Computed values

Crystal, Theory, Remark, Minimum energy thermochemically required for the reaction at 0 K [eV]
gas-phase dissociative electron attachment e⁻ + Te(vinyl)2 → Te(vinyl) + C2H3⁻, CCSD(T)//ωB97X-D3(BJ), not checked against measurements, 1.94